Calculated properties

triclinic Zn$_9$Mn$_3$(PO$_4$)$_8$ [P$\bar{1}$, triclinic] by r2SCAN, with a whole hole → cross-section σ at the first phosphorus K-edge NEXAFS peak with a full 1s hole 0.655 Mb, full-core-hole first-peak position in P 1s XAS 2152.47 eV, position of the first maximum in the first derivative of the full-core-hole P K-edge XAS spectrum 2151.2 eV, P K-edge XAS energy at maximum intensity, E$_{max}$ (FCH) 2152.5 eV
triclinic Li$_2$Mn$_3$P$_9$O$_{28}$ [P$\bar{1}$, triclinic] by r2SCAN, with a whole hole → cross-section σ at the first phosphorus K-edge NEXAFS peak with a full 1s hole 0.631 Mb, full-core-hole first-peak position in P 1s XAS 2152.1 eV, position of the first maximum in the first derivative of the full-core-hole P K-edge XAS spectrum 2151.4 eV, P K-edge XAS energy at maximum intensity, E$_{max}$ (FCH) 2152.1 eV